First-principles data

At the PBEsol ΔSCF on r2SCAN geometries level, W on Ga's site in InGaZnO4 (space group P2/m) (Ga and Zn ordered in rows, charge +3, atom: Zn with 4 O at 1.91 to 2.10 Å, 3.4 Å from the defect) (remark: such values missed their lab check, which had only other elements) shows a core-level Zn 2p binding-energy shift (relative to the perfect crystal) of 1.22 eV.